Computed values

ScTiN (100) surface (space group Pnma), film thickness 10.6 Å by PET-OMat-S (machine-learned potential) (remark: doubtful: the cells may differ in a second way, such as a distortion that only some of them made, so their differences needn't come from the stated change) => surface formation energy 1.35 J m⁻²
TiVMoCo (110) surface (space group P4mm), film thickness 10.6 Å by OFR2 (remark: doubtful: it includes the strain energy of another functional's geometry) => surface formation energy 2.43 J m⁻²
CaPdAgSi₂ (100) surface (space group I4̄m2), film thickness 10.5 Å by DFT (PBEsol) => surface formation energy 1.23 J m⁻²
SrBe₂PAs (100) surface (space group I4mm), film thickness 5.6 Å by HSE03 (remark: doubtful: it includes the strain energy of another functional's geometry) => surface formation energy 1.06 J m⁻²
ordered Mg₀.₂₅Cd₀.₅Hg₀.₂₅Te (112̄0) surface (space group R3m), film thickness 9.2 Å by WC (remark: doubtful: it includes the strain energy of another functional's geometry) => surface formation energy 0.29 J m⁻²
In₅NP₃As (010) surface (space group Cm), film thickness 8.1 Å by DFT (PBEsol) => surface formation energy 0.62 J m⁻²
ordered Zr₀.₅Ti₀.₅O₂ (001) surface (space group C2/m), film thickness 7.2 Å by r2SCAN meta-GGA => surface formation energy 1.47 J m⁻²
TiTa₈ (100) surface (space group I4/mmm), film thickness 14.7 Å by EAM (force field) => surface formation energy 2.47 J m⁻²
B1 PuSb (001) surface, film thickness 12.3 Å by r2SCAN meta-GGA => surface formation energy 0.55 J m⁻²
ReSeTe (space group F-43m), (110) surface, 9.0 Å film by r2SCAN+rVV10 (remark: doubtful: it includes the strain energy of another functional's geometry) => surface formation energy 1.30 J m⁻²
TiPdSi (001) surface (space group Pnma), film thickness 14.7 Å by r2SCAN meta-GGA => surface formation energy 2.37 J m⁻²
CoMnS3 (space group P21/m), (100) surface, 22.6 Å film by DFT (PBEsol) => surface formation energy 0.80 J m⁻²